Calculated properties

- tetragonal AmOCl (space group No. 129), neutral vacant O site (VO), simulation box of 24 atoms: LDA+U net spin moment of the cell 50 μB, largest spin moment on one atom 5.479 μB
- tetragonal Co2Cu2Al(001) surface (space group No. 139), 7.1 Å thin film: DFT-PBEsol mean distance to the nearest neighbour 2.430 Å, distance between the film's outermost nuclei 5.635 Å, shortest distance between two atoms 2.428 Å
- rhombohedral ordered CoSe1.75S0.25 (space group No. 146): SevenNet-0 (machine-learned potential) bulk modulus 111 GPa
- monoclinic BaTiS4(001) surface (space group No. 15), 11.1 Å thin film: HISS ionization energy 6.14 eV
- L12 TiRh3, Sb dopant on a Rh site (SbRh), 1 in every 24 substituted: r2SCAN+SOC substitution energy -0.74 eV
- trigonal Ta3Si5C8 (space group No. 156), N dopant on a C site (NC) (site 3 of 8), doped with 3.12% nitrogen: DFT-r2SCAN density of states within about 0.4 eV of the Fermi level 0.277 states/eV per atom
- B1 MgO, Ag dopant on a Mg site (AgMg), 1 in every 16 substituted: DFT-PBEsol net spin moment of the cell 1 μB, largest spin moment on one atom 0.415 μB
- tetragonal HoCu2Si2(100) surface (space group No. 139), 7.8 Å thin film: DFT-PBEsol work function 4.12 eV